Compound	Space group	System	Functional	Result
monoclinic AlGa$_{2}$In$_{2}$PAs$_{4}$	Cm, No. 8	-	vdW-DF	electron band mass 0.05 m0
monoclinic Sc$_{3}$B$_{5}$AsP$_{7}$	Pm, No. 6	-	PET-OMat-S (machine-learned potential)	mean atomic volume 15.7 Å^3/atom
trigonal Co-Cu compound CoCu$_{2}$	P-3m1, No. 164	-	PET-OMat-S (machine-learned potential)	elastic tensor component C$_{44}$ 50.82 GPa; Voigt-Reuss-Hill Poisson ratio ν$_{VRH}$ 0.325; longitudinal wave velocity of the polycrystalline aggregate 5.165 km/s; polycrystalline transverse sound velocity 2.631 km/s; elastic Debye temperature θ$_{D}$ 389.3 K
4H-silicon carbide	P6$_{3}$mc, No. 186	(10-10) face, 8.0 Å film with H-terminated surfaces	PBE	EA 2.28 eV